Calculated properties

Calculations on an O atom (bonded to H and O, and to Hf of the surface; donating an H bond to O) of intact adsorbed H2O2 on a-HfO2 (6.7 OH/nm²) (coverage 0.84 per nm²) with r2SCAN on r2SCAN+rVV10 geometries (remark: one small patch, and a learned potential made the glass) yield a ground-state Bader charge of O of -0.72 e.

Calculations on a surface O atom (bonded to Si, and to Si of the adsorbate; level with the adsorbate-free surface's top heavy atom) beside the adsorbed product of the step O-Si(SiCl3)Cl2* + NH3 → O-Si(SiCl3)Cl(NH2)* + HCl (earlier: Si2Cl6 binds at O-H and loses Cl as HCl; SiCl3 = trichlorosilyl) on α-cristobalite SiO2(101) with 4.9 Q³ silanols/nm² (coverage 0.61 per nm²) with r2SCAN on r2SCAN+rVV10 geometries (remark: the product may have lower forms) yield a ground-state Bader charge of O of -1.62 e and a QTAIM charge of O in the presence of the core hole, including the hole's charge of -0.91 e.

Calculations on a surface O atom (bonded to 2 H; accepting 2 H bonds from O, donating an H bond to O; 0.5 Å above the adsorbate-free surface's top heavy atom) beside reacted MeCHO (bonded to the surface, from which H2O came loose) on a-Al2O3 (7.2 OH/nm²) (coverage 0.90 per nm²) with r2SCAN on r2SCAN+rVV10 geometries (remark: one small patch, and a learned potential made the glass; the surface is metastable, as it has a lower form; other products may be lower) yield a ground-state Bader charge of O of -1.33 e and a QTAIM charge of O in the presence of the core hole, including the hole's charge of -0.80 e.

Calculations on a Mg–Sn defect pair (MgZn–SnGa) in indium gallium zinc oxide InGaZnO4 (P2/m) (Ga and Zn ordered in rows, charge +1, atom: O with 1 Ga at 1.91 Å, 1 Mg at 1.99 Å, 1 Sn at 1.99 Å and 1 Zn at 2.41 Å, 2.0 Å from the defect) with r2SCAN yield a ground-state Bader charge of O of -1.35 e and a Bader charge difference Δq of O (defective minus pristine crystal) of -0.05 e.

With r2SCAN on r2SCAN+rVV10 geometries, we obtain for a surface O atom (bonded to 3 Ti, and to Hf of the adsorbate; 0.5 Å below the adsorbate-free surface's top heavy atom) beside the adsorbed product of the step HfCl4 → HfCl3* + Cl* on pristine (101) facet of anatase TiO2 (coverage 0.86 per nm²) (remark: the product may have lower forms) a ground-state Bader charge of O of -1.29 e and a QTAIM charge of O in the presence of the core hole, including the hole's charge of -0.82 e.

Calculations on a F-on-O substitution (FO) in HfSiO4 (I41/amd) (charge +1, atom: O with 1 Si at 1.59 Å and 2 Hf at 2.17 to 2.26 Å, 2.4 Å from the defect) with r2SCAN yield a ground-state Bader charge of O of -1.49 e and a Bader charge difference Δq of O (defective minus pristine crystal) of -0.01 e.

Calculations on an O atom (bonded to C, and to Si and Ti of the surface) of intact adsorbed HCOOH on pristine C54 TiSi2(001) (coverage 0.64 per nm²) with r2SCAN on r2SCAN+rVV10 geometries (remark: the thin slab distorts; the surface is metastable, as it has a lower form) yield a ground-state Bader charge of O of -1.36 e, a QTAIM charge of O in the presence of the core hole, including the hole's charge of -0.83 e and a change in adsorbate Bader electron population from the ground state to the core-hole state (overestimates electron transfer) of 0.44.

Calculations on a surface O atom (bonded to 2 H and Zr; donating an H bond to O; 0.5 Å above the adsorbate-free surface's top heavy atom) beside reacted EtCOOH (split into C3H5O2 (on Zr) and H (on O)) on hydroxylated monoclinic ZrO2(-111) surface (4.5 bridging OH/nm²) (coverage 0.75 per nm²) with r2SCAN on r2SCAN+rVV10 geometries (remark: other products may be lower) yield a ground-state Bader charge of O of -1.35 e and a QTAIM charge of O in the presence of the core hole, including the hole's charge of -0.86 e.

With r2SCAN, we obtain for Si on Zn's site next to Sn on Zn's site in wurtzite ZnO (P63mc) (charge +2) a Q_O (Bader, single atom at r = 3.7 Å from the defect centre) of -1.28 e, a Q_Zn (Bader, single atom at r = 4.0 Å from the defect centre) of 1.26 e, an avg. Bader charge (2 Zn sites, 4.1 Å from defect center) of 1.27 e, a Q_Zn (Bader, single atom at r = 4.2 Å from the defect centre) of 1.28 e, a Q_O (Bader, single atom at r = 4.7 Å from the defect centre) of -1.27 e and a Q_Zn (Bader, single atom at r = 4.7 Å from the defect centre) of 1.28 e.

With r2SCAN, we obtain for a Ga–N defect pair (GaIn–NO) in bixbyite In2O3 (Ia-3) (charge -1, on the In site with 6 O at 2.18 Å) a Q_O (Bader, single atom at r = 2.2 Å from the defect centre) of -1.29 e, a Q_O (Bader, single atom at r = 2.3 Å from the defect centre) of -1.30 e, an avg. Bader charge (2 O sites, 2.5 Å from defect center) of -1.29 e, an avg. Bader charge (2 In sites, 2.6 Å from defect center) of 1.86 e, a Q_In (Bader, single atom at r = 2.8 Å from the defect centre) of 1.85 e and a Q_O (Bader, single atom at r = 3.1 Å from the defect centre) of -1.29 e.

Calculations on an O atom (bonded to H and Si, and to Si of the surface) of intact adsorbed SiMe3(OH) on bare Si(100), with buckled dimers (p(2×2)) (coverage 0.85 per nm²) with r2SCAN on r2SCAN+rVV10 geometries (remark: at best metastable, as a reacted form is lower) yield a ground-state Bader charge of O of -1.56 e, a QTAIM charge of O in the presence of the core hole, including the hole's charge of -0.99 e and a change in adsorbate Bader electron population from the ground state to the core-hole state (overestimates electron transfer) of 0.26.

With r2SCAN on r2SCAN+rVV10 geometries, we obtain for a surface O atom (bonded to Si, and to Si of the adsorbate; 0.1 Å above the adsorbate-free surface's top heavy atom) beside the adsorbed product of the step O-H* + SiMe3(NMe2) → O-SiMe3* + HNMe2 on 4H-SiC(0001) surface functionalized with one OH at each top-layer Si site (coverage 1.02 per nm²) (remark: an idealized termination; the product may have lower forms) a ground-state Bader charge of O of -1.64 e and a QTAIM charge of O in the presence of the core hole, including the hole's charge of -0.94 e.

With r2SCAN, we obtain for a C–vacancy defect pair (CO–VO) in beta-Ga2O3 (charge +2, on the O site with 4 Ga at 1.87 to 2.08 Å and the O site with 3 Ga at 1.84 to 1.94 Å) a Q_O (Bader, single atom at r = 3.5 Å from the defect centre) of -1.29 e, a Q_Ga (Bader, single atom at r = 3.8 Å from the defect centre) of 1.97 e, a Q_O (Bader, single atom at r = 4.0 Å from the defect centre) of -1.28 e and a Q_O (Bader, single atom at r = 4.1 Å from the defect centre) of -1.29 e.

Calculations on an O atom (bonded to 3 Al at 1.89 to 2.05 Å and 1 Ti at 2.21 Å; 2.3 Å from the defect's centre; 2.1 Å into the amorphous Al2O3 from the electrode's outer plane) at an O vacancy (3.9 Å into the amorphous Al2O3 from the electrode's outer plane) in a stack of TiN(001)/a-Al2O3/TiN(001) stack with 5.2 extra O atoms per nm² with r2SCAN (remark: one small model of the interface; the stack has a lower, rebuilt form) yield a ground-state Bader charge of O of -1.64 e and an electron gain Δn at the core-hole site (bands within ~1 eV of EF) of 0.00.